Relaxed structures from a DFT study of these cases, among others:
- the reaction HBr(g) → HBr(surface, split or whole) on initially bare AlN(10-10), after adsorbing 1.1 HBr per nm²
- the reaction HBr(g) → HBr(surface, split or whole) on initially bare AlN(10-10), after adsorbing 2.2 HBr per nm²
- the reaction HBr(g) → HBr(surface, split or whole) on initially bare AlN(10-10), after adsorbing 3.2 HBr per nm²
- the removal of one surface atom as AlBr3(g) on initially bare AlN(10-10), after adsorbing 3.2 HBr per nm²
- the removal of one surface atom as NH3(g) on initially bare AlN(10-10), after adsorbing 3.2 HBr per nm²
- the reaction HBr(g) → HBr(surface, split or whole) on initially bare AlN(10-10), after adsorbing 4.3 HBr per nm²
- the removal of one surface atom as AlBr3(g) on initially bare AlN(10-10), after adsorbing 4.3 HBr per nm²
- the removal of one surface atom as NH3(g) on initially bare AlN(10-10), after adsorbing 4.3 HBr per nm²

They can include metastable forms and reference structures, such as a clean host or a free molecule. Learned potentials proposed many of the starting structures, and made any amorphous part.

The surface at one coverage (Al48BrHN48), relaxed in r2SCAN+rVV10 with the first 48 atoms held:
98
Lattice="10.556 0 0 -4.6852 8.7729 0 0 0 28" pbc="T T F"
N 8.3 0.931 2.001
N 0.482 2.393 2
N 3.22 3.856 2
N 5.958 5.318 2
N -1.861 6.78 2
N 0.877 8.242 2
Al 1.306 0.851 2.201
Al 4.044 2.313 2.201
Al 6.782 3.775 2.202
Al -1.037 5.237 2.201
Al 1.701 6.699 2.201
Al 4.439 8.161 2.201
Al 6.656 0.716 2.763
N 3.024 0.928 2.84
Al -1.162 2.178 2.763
N 5.762 2.39 2.84
Al 1.576 3.64 2.763
N -2.057 3.853 2.84
Al 4.313 5.102 2.763
N 0.681 5.315 2.84
Al -3.505 6.564 2.763
N 3.419 6.777 2.84
Al -0.767 8.026 2.763
N -4.399 8.239 2.84
N 6.92 0.221 4.64
N -0.898 1.683 4.64
N 1.84 3.146 4.64
N 4.577 4.608 4.64
N -3.241 6.07 4.64
N -0.503 7.532 4.64
Al -0.009 0.019 4.68
Al 2.728 1.482 4.68
Al 5.466 2.944 4.681
Al -2.352 4.406 4.681
Al 0.386 5.868 4.68
Al 3.124 7.33 4.68
Al 5.277 0.003 5.512
N 1.644 0.218 5.535
Al 8.015 1.465 5.512
N 4.381 1.68 5.535
Al 0.197 2.927 5.512
N 7.119 3.143 5.536
Al 2.934 4.389 5.512
N -0.699 4.605 5.535
Al 5.673 5.851 5.512
N 2.039 6.067 5.535
Al -2.146 7.314 5.512
N 4.777 7.529 5.535
Al 1.366 0.738 7.334
N 8.29 0.946 7.327
Al 4.107 2.193 7.344
N 0.471 2.414 7.325
Al 6.837 3.662 7.346
N 3.214 3.872 7.327
Al -0.976 5.124 7.344
N 5.949 5.343 7.327
Al 1.764 6.59 7.345
N -1.87 6.797 7.315
Al 4.503 8.041 7.344
N 0.86 8.263 7.327
Al 6.632 0.747 8.187
N 3.001 0.943 8.217
Al 9.366 2.219 8.172
N 5.744 2.413 8.22
Al 1.556 3.686 8.172
N 8.48 3.877 8.207
Al 4.3 5.139 8.187
N 0.671 5.345 8.207
Al -3.503 6.594 8.201
N 3.41 6.804 8.219
Al -0.793 8.041 8.201
N -4.399 8.266 8.217
N 6.929 0.196 10.031
Al 2.786 1.466 10.038
N -0.88 1.65 10.019
N 1.857 3.112 10.019
N 4.593 4.586 10.031
N -3.224 6.071 10.016
N -0.513 7.519 10.016
Al 5.842 8.735 10.038
Al 5.484 2.908 10.101
Al 8.206 4.387 10.083
Al 0.4 5.856 10.083
Al 3.143 7.295 10.101
Al 0.122 3.067 10.616
Al 5.208 0.098 10.685
Al 7.952 1.583 10.663
Al 2.872 4.508 10.664
Al 5.632 5.962 10.685
N 1.656 0.194 10.845
N 7.131 3.126 10.848
N -0.694 4.595 10.802
N 2.046 6.048 10.848
N 4.389 1.655 10.861
Al -2.131 7.286 10.935
N 4.794 7.509 10.861
H 1.533 0.424 11.834
Br -1.948 6.942 13.209

The surface at one coverage (Al48Br2H2N48), relaxed in r2SCAN+rVV10 with the first 48 atoms held:
100
Lattice="10.556 0 0 -4.6852 8.7729 0 0 0 28" pbc="T T F"
N 8.3 0.931 2.001
N 0.482 2.393 2
N 3.22 3.856 2
N 5.958 5.318 2
N -1.861 6.78 2
N 0.877 8.242 2
Al 1.306 0.851 2.201
Al 4.044 2.313 2.201
Al 6.782 3.775 2.202
Al -1.037 5.237 2.201
Al 1.701 6.699 2.201
Al 4.439 8.161 2.201
Al 6.656 0.716 2.763
N 3.024 0.928 2.84
Al -1.162 2.178 2.763
N 5.762 2.39 2.84
Al 1.576 3.64 2.763
N -2.057 3.853 2.84
Al 4.313 5.102 2.763
N 0.681 5.315 2.84
Al -3.505 6.564 2.763
N 3.419 6.777 2.84
Al -0.767 8.026 2.763
N -4.399 8.239 2.84
N 6.92 0.221 4.64
N -0.898 1.683 4.64
N 1.84 3.146 4.64
N 4.577 4.608 4.64
N -3.241 6.07 4.64
N -0.503 7.532 4.64
Al -0.009 0.019 4.68
Al 2.728 1.482 4.68
Al 5.466 2.944 4.681
Al -2.352 4.406 4.681
Al 0.386 5.868 4.68
Al 3.124 7.33 4.68
Al 5.277 0.003 5.512
N 1.644 0.218 5.535
Al 8.015 1.465 5.512
N 4.381 1.68 5.535
Al 0.197 2.927 5.512
N 7.119 3.143 5.536
Al 2.934 4.389 5.512
N -0.699 4.605 5.535
Al 5.673 5.851 5.512
N 2.039 6.067 5.535
Al -2.146 7.314 5.512
N 4.777 7.529 5.535
Al 1.365 0.735 7.344
N 8.286 0.951 7.329
Al 4.101 2.205 7.332
N 0.474 2.416 7.329
Al 6.845 3.661 7.345
N 3.209 3.875 7.314
Al -0.977 5.121 7.344
N 5.943 5.337 7.329
Al 1.759 6.591 7.332
N -1.869 6.802 7.329
Al 4.502 8.048 7.344
N 0.867 8.261 7.314
Al 6.628 0.741 8.194
N 3.02 0.958 8.213
Al -1.18 2.211 8.192
N 5.738 2.41 8.213
Al 1.57 3.677 8.194
N -2.07 3.878 8.221
Al 4.285 5.127 8.194
N 0.678 5.345 8.213
Al -3.523 6.598 8.193
N 3.396 6.796 8.213
Al -0.773 8.064 8.194
N -4.413 8.265 8.221
N 6.913 0.2 10.009
Al 2.697 1.445 10.034
N -0.886 1.66 10.04
Al 5.514 2.949 10.034
N 1.861 3.14 10.009
N 4.57 4.586 10.009
Al 0.355 5.832 10.034
N -3.228 6.046 10.04
Al 3.171 7.336 10.033
N -0.481 7.526 10.009
Al -2.332 4.369 10.106
Al -4.675 8.755 10.106
Al 7.945 1.562 10.683
Al 0.155 3.039 10.683
Al 5.603 5.949 10.683
Al -2.188 7.426 10.683
N 1.664 0.2 10.85
N 4.392 1.66 10.824
N 7.123 3.115 10.85
N -0.679 4.586 10.85
N 2.05 6.046 10.824
N 4.781 7.502 10.85
Al 5.274 0.01 10.902
Al 2.931 4.396 10.902
H 4.244 1.938 11.799
H 1.901 6.324 11.799
Br 3.193 3.905 13.149
Br 0.851 8.291 13.149

The surface at one coverage (Al48Br3H3N48), relaxed in r2SCAN+rVV10 with the first 48 atoms held:
102
Lattice="10.556 0 0 -4.6852 8.7729 0 0 0 28" pbc="T T F"
N 8.3 0.931 2.001
N 0.482 2.393 2
N 3.22 3.856 2
N 5.958 5.318 2
N -1.861 6.78 2
N 0.877 8.242 2
Al 1.306 0.851 2.201
Al 4.044 2.313 2.201
Al 6.782 3.775 2.202
Al -1.037 5.237 2.201
Al 1.701 6.699 2.201
Al 4.439 8.161 2.201
Al 6.656 0.716 2.763
N 3.024 0.928 2.84
Al -1.162 2.178 2.763
N 5.762 2.39 2.84
Al 1.576 3.64 2.763
N -2.057 3.853 2.84
Al 4.313 5.102 2.763
N 0.681 5.315 2.84
Al -3.505 6.564 2.763
N 3.419 6.777 2.84
Al -0.767 8.026 2.763
N -4.399 8.239 2.84
N 6.92 0.221 4.64
N -0.898 1.683 4.64
N 1.84 3.146 4.64
N 4.577 4.608 4.64
N -3.241 6.07 4.64
N -0.503 7.532 4.64
Al -0.009 0.019 4.68
Al 2.728 1.482 4.68
Al 5.466 2.944 4.681
Al -2.352 4.406 4.681
Al 0.386 5.868 4.68
Al 3.124 7.33 4.68
Al 5.277 0.003 5.512
N 1.644 0.218 5.535
Al 8.015 1.465 5.512
N 4.381 1.68 5.535
Al 0.197 2.927 5.512
N 7.119 3.143 5.536
Al 2.934 4.389 5.512
N -0.699 4.605 5.535
Al 5.673 5.851 5.512
N 2.039 6.067 5.535
Al -2.146 7.314 5.512
N 4.777 7.529 5.535
Al 1.366 0.743 7.33
N 8.283 0.944 7.332
Al 4.102 2.204 7.335
N 0.481 2.421 7.327
Al 6.838 3.664 7.34
N 3.219 3.881 7.332
Al -0.98 5.126 7.338
N 5.935 5.335 7.315
Al 1.763 6.596 7.333
N -1.865 6.804 7.311
Al 4.499 8.042 7.342
N 0.853 8.262 7.329
Al 6.621 0.74 8.205
N 3.01 0.945 8.228
Al -1.18 2.211 8.179
N 5.731 2.415 8.222
Al 1.573 3.69 8.191
N 8.489 3.867 8.196
Al 4.309 5.133 8.241
N 0.677 5.355 8.214
Al -3.521 6.591 8.172
N 3.399 6.793 8.219
Al -0.789 8.038 8.227
N -4.4 8.277 8.21
N 7.315 6.05 9.92
N 6.909 0.189 10.016
Al 2.732 1.47 10.005
N -0.865 1.659 10.035
Al 5.522 2.969 10.049
N 1.859 3.136 10.011
Al 0.35 5.855 10.03
Al 3.185 7.325 10.042
Al 5.84 8.731 10.038
Al 8.2 4.381 10.06
N 4.598 4.618 10.086
N -0.532 7.528 10.061
Al 0.134 3.083 10.647
Al 7.956 1.549 10.678
N 4.394 1.664 10.833
N 7.145 3.104 10.828
N -0.703 4.614 10.815
N 2.044 6.048 10.836
N 4.789 7.514 10.846
Al 5.269 0.002 10.912
N 1.676 0.177 10.872
Al 2.933 4.401 10.921
Al 5.701 5.967 10.856
Al -2.195 7.224 10.896
H 1.5 0.424 11.848
H 4.253 1.953 11.806
H 1.886 6.331 11.808
Br -3.188 6.352 12.954
Br 3.01 3.779 13.158
Br 0.831 8.321 13.167

The surface at one coverage (Al48Br4H4N48), relaxed in r2SCAN+rVV10 with the first 48 atoms held:
104
Lattice="10.556 0 0 -4.6852 8.7729 0 0 0 28" pbc="T T F"
N 8.3 0.931 2.001
N 0.482 2.393 2
N 3.22 3.856 2
N 5.958 5.318 2
N -1.861 6.78 2
N 0.877 8.242 2
Al 1.306 0.851 2.201
Al 4.044 2.313 2.201
Al 6.782 3.775 2.202
Al -1.037 5.237 2.201
Al 1.701 6.699 2.201
Al 4.439 8.161 2.201
Al 6.656 0.716 2.763
N 3.024 0.928 2.84
Al -1.162 2.178 2.763
N 5.762 2.39 2.84
Al 1.576 3.64 2.763
N -2.057 3.853 2.84
Al 4.313 5.102 2.763
N 0.681 5.315 2.84
Al -3.505 6.564 2.763
N 3.419 6.777 2.84
Al -0.767 8.026 2.763
N -4.399 8.239 2.84
N 6.92 0.221 4.64
N -0.898 1.683 4.64
N 1.84 3.146 4.64
N 4.577 4.608 4.64
N -3.241 6.07 4.64
N -0.503 7.532 4.64
Al -0.009 0.019 4.68
Al 2.728 1.482 4.68
Al 5.466 2.944 4.681
Al -2.352 4.406 4.681
Al 0.386 5.868 4.68
Al 3.124 7.33 4.68
Al 5.277 0.003 5.512
N 1.644 0.218 5.535
Al 8.015 1.465 5.512
N 4.381 1.68 5.535
Al 0.197 2.927 5.512
N 7.119 3.143 5.536
Al 2.934 4.389 5.512
N -0.699 4.605 5.535
Al 5.673 5.851 5.512
N 2.039 6.067 5.535
Al -2.146 7.314 5.512
N 4.777 7.529 5.535
Al 1.364 0.745 7.333
N 8.289 0.953 7.317
Al 4.099 2.206 7.333
N 0.48 2.422 7.325
Al 6.841 3.663 7.338
N 3.197 3.873 7.325
Al -0.978 5.131 7.333
N 5.946 5.339 7.317
Al 1.756 6.592 7.333
N -1.862 6.808 7.325
Al 4.498 8.05 7.337
N 0.854 8.259 7.325
Al 6.635 0.742 8.194
N 3.01 0.955 8.232
Al -1.173 2.21 8.194
N 5.737 2.409 8.208
Al 1.561 3.667 8.234
N -2.059 3.883 8.209
Al 4.292 5.129 8.194
N 0.667 5.341 8.233
Al -3.515 6.596 8.194
N 3.395 6.796 8.208
Al -0.781 8.053 8.234
N -4.402 8.27 8.208
N 6.926 0.206 9.991
Al 2.724 1.49 10.012
N -0.889 1.67 9.991
Al 5.521 2.952 10.033
Al 8.166 4.365 10.033
N 4.583 4.593 9.991
Al 0.381 5.876 10.012
N -3.231 6.056 9.991
Al 3.178 7.339 10.032
Al 5.823 8.752 10.032
N 1.838 3.149 10.065
N -0.505 7.535 10.065
Al 7.97 1.549 10.727
Al 5.627 5.936 10.727
N 1.653 0.2 10.836
N 4.391 1.662 10.837
N 7.136 3.111 10.833
N -0.689 4.586 10.838
N 2.048 6.049 10.837
N 4.793 7.498 10.832
Al 5.304 0.021 10.919
Al 0.167 2.914 10.92
Al 2.962 4.407 10.92
Al -2.176 7.301 10.919
H 1.462 0.467 11.808
H 4.275 1.969 11.809
H -0.88 4.854 11.81
H 1.933 6.356 11.809
Br 0.078 2.244 13.13
Br 3.566 4.116 13.131
Br -2.271 6.644 13.132
Br 1.226 8.502 13.13

The surface at one coverage (Al48Br6H6N48), relaxed in r2SCAN+rVV10 with the first 48 atoms held:
108
Lattice="10.556 0 0 -4.6852 8.7729 0 0 0 28" pbc="T T F"
N 8.3 0.931 2.001
N 0.482 2.393 2
N 3.22 3.856 2
N 5.958 5.318 2
N -1.861 6.78 2
N 0.877 8.242 2
Al 1.306 0.851 2.201
Al 4.044 2.313 2.201
Al 6.782 3.775 2.202
Al -1.037 5.237 2.201
Al 1.701 6.699 2.201
Al 4.439 8.161 2.201
Al 6.656 0.716 2.763
N 3.024 0.928 2.84
Al -1.162 2.178 2.763
N 5.762 2.39 2.84
Al 1.576 3.64 2.763
N -2.057 3.853 2.84
Al 4.313 5.102 2.763
N 0.681 5.315 2.84
Al -3.505 6.564 2.763
N 3.419 6.777 2.84
Al -0.767 8.026 2.763
N -4.399 8.239 2.84
N 6.92 0.221 4.64
N -0.898 1.683 4.64
N 1.84 3.146 4.64
N 4.577 4.608 4.64
N -3.241 6.07 4.64
N -0.503 7.532 4.64
Al -0.009 0.019 4.68
Al 2.728 1.482 4.68
Al 5.466 2.944 4.681
Al -2.352 4.406 4.681
Al 0.386 5.868 4.68
Al 3.124 7.33 4.68
Al 5.277 0.003 5.512
N 1.644 0.218 5.535
Al 8.015 1.465 5.512
N 4.381 1.68 5.535
Al 0.197 2.927 5.512
N 7.119 3.143 5.536
Al 2.934 4.389 5.512
N -0.699 4.605 5.535
Al 5.673 5.851 5.512
N 2.039 6.067 5.535
Al -2.146 7.314 5.512
N 4.777 7.529 5.535
Al 1.36 0.75 7.32
N 8.29 0.951 7.326
Al 4.102 2.204 7.334
N 0.466 2.422 7.325
Al 6.835 3.674 7.321
N 3.209 3.875 7.326
Al -0.979 5.128 7.334
N 5.942 5.346 7.325
Al 1.755 6.599 7.32
N -1.871 6.799 7.326
Al 4.497 8.052 7.334
N 0.862 8.271 7.325
Al 6.644 0.743 8.224
N 2.998 0.948 8.211
Al 9.377 2.203 8.224
N 5.759 2.423 8.211
Al 1.564 3.667 8.224
N 8.474 3.872 8.211
Al 4.297 5.127 8.224
N 0.679 5.347 8.211
Al -3.517 6.592 8.224
N 3.393 6.797 8.211
Al -0.783 8.051 8.224
N -4.402 8.271 8.211
Al 0 0.038 9.99
N 6.913 0.218 10.026
Al 2.707 1.484 9.99
N -0.892 1.687 10.026
Al 5.475 2.963 9.99
N 1.833 3.143 10.026
Al 8.183 4.409 9.99
N 4.583 4.611 10.026
Al 0.395 5.887 9.99
N 7.309 6.067 10.026
Al 3.102 7.333 9.99
N -0.497 7.536 10.026
N 4.386 1.671 10.73
N -0.694 4.596 10.73
N 4.781 7.521 10.729
Al 5.26 0.034 10.922
N 1.663 0.182 10.884
Al 0.18 2.958 10.922
N 7.138 3.106 10.884
Al 5.655 5.883 10.922
N 2.058 6.031 10.884
Al 8.037 1.424 10.971
Al 2.957 4.348 10.971
Al -2.124 7.272 10.971
H 4.234 1.955 11.708
H -0.846 4.879 11.708
H 4.63 7.804 11.708
H 1.494 0.498 11.847
H 6.97 3.422 11.847
H 1.889 6.346 11.847
Br 8.466 0.618 13.088
Br 3.388 3.542 13.089
Br -1.694 6.465 13.089
Br 0.223 2.879 13.198
Br 5.696 5.806 13.199
Br 0.616 8.727 13.199

The surface at one coverage (Al48Br9H9N48), relaxed in r2SCAN+rVV10 with the first 48 atoms held:
114
Lattice="10.556 0 0 -4.6852 8.7729 0 0 0 28" pbc="T T F"
N 8.3 0.931 2.001
N 0.482 2.393 2
N 3.22 3.856 2
N 5.958 5.318 2
N -1.861 6.78 2
N 0.877 8.242 2
Al 1.306 0.851 2.201
Al 4.044 2.313 2.201
Al 6.782 3.775 2.202
Al -1.037 5.237 2.201
Al 1.701 6.699 2.201
Al 4.439 8.161 2.201
Al 6.656 0.716 2.763
N 3.024 0.928 2.84
Al -1.162 2.178 2.763
N 5.762 2.39 2.84
Al 1.576 3.64 2.763
N -2.057 3.853 2.84
Al 4.313 5.102 2.763
N 0.681 5.315 2.84
Al -3.505 6.564 2.763
N 3.419 6.777 2.84
Al -0.767 8.026 2.763
N -4.399 8.239 2.84
N 6.92 0.221 4.64
N -0.898 1.683 4.64
N 1.84 3.146 4.64
N 4.577 4.608 4.64
N -3.241 6.07 4.64
N -0.503 7.532 4.64
Al -0.009 0.019 4.68
Al 2.728 1.482 4.68
Al 5.466 2.944 4.681
Al -2.352 4.406 4.681
Al 0.386 5.868 4.68
Al 3.124 7.33 4.68
Al 5.277 0.003 5.512
N 1.644 0.218 5.535
Al 8.015 1.465 5.512
N 4.381 1.68 5.535
Al 0.197 2.927 5.512
N 7.119 3.143 5.536
Al 2.934 4.389 5.512
N -0.699 4.605 5.535
Al 5.673 5.851 5.512
N 2.039 6.067 5.535
Al -2.146 7.314 5.512
N 4.777 7.529 5.535
Al 1.358 0.753 7.333
N 8.285 0.957 7.33
Al 4.103 2.203 7.332
N 0.472 2.424 7.33
Al 6.843 3.664 7.334
N 3.205 3.873 7.313
Al -0.976 5.124 7.333
N 5.949 5.342 7.315
Al 1.753 6.597 7.333
N -1.867 6.799 7.304
Al 4.492 8.062 7.338
N 0.855 8.264 7.322
Al 6.641 0.726 8.229
N 3.007 0.953 8.228
Al -1.168 2.192 8.238
N 5.753 2.406 8.217
Al 1.572 3.664 8.231
N -2.063 3.87 8.226
Al 4.285 5.15 8.17
N 0.671 5.336 8.232
Al -3.521 6.617 8.169
N 3.393 6.812 8.218
Al -0.791 8.045 8.211
N -4.413 8.28 8.223
N 4.502 4.539 9.921
N -3.122 6.107 9.927
N 6.895 0.2 10.03
Al 2.722 1.484 10.013
N -0.889 1.684 10.045
Al 5.474 2.942 9.997
N 1.85 3.145 10.041
Al 8.206 4.398 10.006
Al 0.392 5.873 10.013
Al 3.162 7.324 10.043
N -0.517 7.512 10.003
Al 5.845 8.756 10.051
H 4.955 5.298 10.445
H 6.534 6.152 10.421
N 4.399 1.656 10.828
N 7.126 3.131 10.836
N 4.802 7.48 10.797
N 1.677 0.188 10.886
Al 0.207 2.92 10.946
N -0.687 4.589 10.857
N 2.047 6.035 10.876
Al 0.57 8.757 10.916
Al 8.016 1.424 10.953
Al 2.944 4.38 10.976
Al -2.117 7.319 10.975
H 1.494 0.522 11.842
H 4.255 1.961 11.798
H 6.956 3.417 11.806
H -0.83 4.845 11.84
H 1.898 6.339 11.846
H 4.797 7.464 11.816
Br -2.97 6.192 12.969
Br 0.663 2.53 13.147
Br 3.888 4.143 13.064
Br 0.177 8.018 13.067
Br 8.017 0.971 13.177
Al -2.44 6.421 15.507
Br -0.43 5.428 15.664
Br 2.986 6.925 15.665
H 4.343 6.5 15.847
Br -2.622 8.646 15.781
Br 6.378 5.13 16.186

The surface at one coverage (Al48Br9H9N48), relaxed in r2SCAN+rVV10 with the first 48 atoms held:
114
Lattice="10.556 0 0 -4.6852 8.7729 0 0 0 28" pbc="T T F"
N 8.3 0.931 2.001
N 0.482 2.393 2
N 3.22 3.856 2
N 5.958 5.318 2
N -1.861 6.78 2
N 0.877 8.242 2
Al 1.306 0.851 2.201
Al 4.044 2.313 2.201
Al 6.782 3.775 2.202
Al -1.037 5.237 2.201
Al 1.701 6.699 2.201
Al 4.439 8.161 2.201
Al 6.656 0.716 2.763
N 3.024 0.928 2.84
Al -1.162 2.178 2.763
N 5.762 2.39 2.84
Al 1.576 3.64 2.763
N -2.057 3.853 2.84
Al 4.313 5.102 2.763
N 0.681 5.315 2.84
Al -3.505 6.564 2.763
N 3.419 6.777 2.84
Al -0.767 8.026 2.763
N -4.399 8.239 2.84
N 6.92 0.221 4.64
N -0.898 1.683 4.64
N 1.84 3.146 4.64
N 4.577 4.608 4.64
N -3.241 6.07 4.64
N -0.503 7.532 4.64
Al -0.009 0.019 4.68
Al 2.728 1.482 4.68
Al 5.466 2.944 4.681
Al -2.352 4.406 4.681
Al 0.386 5.868 4.68
Al 3.124 7.33 4.68
Al 5.277 0.003 5.512
N 1.644 0.218 5.535
Al 8.015 1.465 5.512
N 4.381 1.68 5.535
Al 0.197 2.927 5.512
N 7.119 3.143 5.536
Al 2.934 4.389 5.512
N -0.699 4.605 5.535
Al 5.673 5.851 5.512
N 2.039 6.067 5.535
Al -2.146 7.314 5.512
N 4.777 7.529 5.535
Al 1.361 0.755 7.332
N 8.286 0.957 7.329
Al 4.106 2.204 7.336
N 0.471 2.425 7.329
Al 6.839 3.661 7.336
N 3.206 3.871 7.311
Al -0.981 5.123 7.333
N 5.948 5.339 7.314
Al 1.753 6.598 7.329
N -1.868 6.8 7.309
Al 4.495 8.061 7.335
N 0.856 8.266 7.325
Al 6.645 0.727 8.232
N 3.009 0.956 8.233
Al -1.169 2.193 8.235
N 5.755 2.405 8.233
Al 1.572 3.667 8.226
N 8.485 3.868 8.231
Al 4.287 5.144 8.173
N 0.668 5.338 8.222
Al -3.525 6.613 8.171
N 3.395 6.808 8.205
Al -0.79 8.05 8.214
N -4.408 8.281 8.215
N 4.507 4.525 9.924
N -3.141 6.096 9.937
N 6.907 0.203 10.031
Al 2.726 1.491 10.019
N -0.885 1.686 10.038
Al 5.481 2.93 10.024
N 1.851 3.148 10.035
Al 8.191 4.39 10.015
Al 0.385 5.881 9.998
Al 3.17 7.321 10.026
N -0.522 7.524 10.015
Al 5.844 8.758 10.038
H 4.95 5.294 10.442
H 6.508 6.17 10.42
N 4.83 7.436 10.749
N -0.697 4.603 10.828
N 2.045 6.038 10.84
N 1.666 0.205 10.884
N 4.398 1.646 10.857
Al 0.202 2.939 10.928
N 7.136 3.11 10.888
Al -2.139 7.329 10.948
Al 0.586 8.748 10.93
Al 8.039 1.407 10.963
Al 2.935 4.389 10.966
H 1.484 0.521 11.846
H 4.253 1.948 11.829
H -0.824 4.852 11.814
H 1.891 6.351 11.807
H 4.816 7.434 11.767
H 6.966 3.405 11.859
Br -2.774 6.339 13.033
Br 8.294 0.723 13.124
Br 3.848 4.222 13.068
Br 0.444 7.998 13.096
Br 0.609 2.716 13.151
Br 6.845 3.177 14.975
Br 2.593 0.681 15.331
H 6.316 4.397 15.528
Al -2.533 7.258 15.511
Br 5.879 6.755 16.08
Br -0.901 5.902 16.234

The surface at one coverage (Al48Br9H9N48), relaxed in r2SCAN+rVV10 with the first 48 atoms held:
114
Lattice="10.556 0 0 -4.6852 8.7729 0 0 0 28" pbc="T T F"
N 8.3 0.931 2.001
N 0.482 2.393 2
N 3.22 3.856 2
N 5.958 5.318 2
N -1.861 6.78 2
N 0.877 8.242 2
Al 1.306 0.851 2.201
Al 4.044 2.313 2.201
Al 6.782 3.775 2.202
Al -1.037 5.237 2.201
Al 1.701 6.699 2.201
Al 4.439 8.161 2.201
Al 6.656 0.716 2.763
N 3.024 0.928 2.84
Al -1.162 2.178 2.763
N 5.762 2.39 2.84
Al 1.576 3.64 2.763
N -2.057 3.853 2.84
Al 4.313 5.102 2.763
N 0.681 5.315 2.84
Al -3.505 6.564 2.763
N 3.419 6.777 2.84
Al -0.767 8.026 2.763
N -4.399 8.239 2.84
N 6.92 0.221 4.64
N -0.898 1.683 4.64
N 1.84 3.146 4.64
N 4.577 4.608 4.64
N -3.241 6.07 4.64
N -0.503 7.532 4.64
Al -0.009 0.019 4.68
Al 2.728 1.482 4.68
Al 5.466 2.944 4.681
Al -2.352 4.406 4.681
Al 0.386 5.868 4.68
Al 3.124 7.33 4.68
Al 5.277 0.003 5.512
N 1.644 0.218 5.535
Al 8.015 1.465 5.512
N 4.381 1.68 5.535
Al 0.197 2.927 5.512
N 7.119 3.143 5.536
Al 2.934 4.389 5.512
N -0.699 4.605 5.535
Al 5.673 5.851 5.512
N 2.039 6.067 5.535
Al -2.146 7.314 5.512
N 4.777 7.529 5.535
Al 1.361 0.755 7.332
N 8.286 0.957 7.329
Al 4.106 2.204 7.336
N 0.471 2.425 7.329
Al 6.839 3.661 7.336
N 3.206 3.871 7.311
Al -0.981 5.123 7.333
N 5.948 5.339 7.314
Al 1.753 6.598 7.329
N -1.868 6.8 7.309
Al 4.495 8.061 7.335
N 0.856 8.266 7.325
Al 6.645 0.727 8.232
N 3.009 0.956 8.233
Al -1.169 2.193 8.235
N 5.755 2.405 8.233
Al 1.571 3.667 8.227
N 8.486 3.868 8.232
Al 4.287 5.144 8.173
N 0.668 5.338 8.222
Al -3.525 6.613 8.172
N 3.395 6.808 8.205
Al -0.79 8.049 8.214
N -4.408 8.281 8.215
N 4.507 4.525 9.924
N -3.14 6.095 9.937
N 6.907 0.203 10.03
Al 2.726 1.492 10.018
N -0.885 1.686 10.038
Al 5.481 2.931 10.024
N 1.851 3.148 10.035
Al 8.191 4.389 10.016
Al 0.384 5.881 9.999
Al 3.17 7.321 10.026
N -0.522 7.524 10.014
Al 5.844 8.758 10.037
H 4.95 5.295 10.442
H 6.509 6.169 10.42
N 4.831 7.435 10.747
N -0.697 4.602 10.831
N 2.045 6.039 10.841
N 1.666 0.206 10.882
N 4.398 1.646 10.857
Al 0.202 2.938 10.929
N 7.136 3.109 10.889
Al -2.139 7.329 10.948
Al 0.585 8.748 10.928
Al 8.038 1.406 10.963
Al 2.936 4.389 10.966
H 1.483 0.521 11.844
H 4.253 1.947 11.829
H -0.824 4.852 11.817
H 1.892 6.351 11.808
H 4.817 7.433 11.766
H 6.965 3.404 11.86
Br -2.789 6.349 13.034
Br 8.291 0.715 13.122
Br 3.846 4.221 13.069
Br 0.436 7.998 13.094
Br 0.61 2.702 13.152
Br 6.859 3.175 14.963
Br 2.601 0.676 15.355
H 6.338 4.393 15.527
Al -2.509 7.248 15.515
Br 5.916 6.733 16.119
Br -0.857 5.89 16.191
